Compound & Case & Method & Remark & Isotropic ²⁹Si hyperfine coupling a [MHz] & Axial ²⁹Si hyperfine coupling b (A∥ = a + 2b) [MHz] \\
\hline
silicon-I & Au$_{\mathrm{Si}}$–F$_{\mathrm{i}}$ center, charge +1, spin 1/2, about Cs symmetry, nucleus: Si with 4 Si at 2.35 to 2.36 Å, 3.69 Å from the atom with the most spin, mean of 2 alike & DD-PBE0 on HSE06 geometries & the isotropic part lacks core polarization & -13.9 & -2.75 \\